Computed values

antifluorite K2Se in Fm-3m was studied in PBEsol, where its bulk modulus equals 17 GPa. TiNbN2 in P321 was studied in MACE-MPA-0 (machine-learned potential), where its bulk modulus equals 281 GPa. Sc10Ge3Si3 in P-62m was studied in MACE-MPA-0 (machine-learned potential), where its bulk modulus equals 78 GPa. Experimentally, unstrained AlAs (zincblende, F-43m) has a bulk modulus of 77 GPa. wurtzite AlAs in P63mc (on the lattice of GaAs) was studied in r2SCAN, where its bulk modulus equals 78 GPa.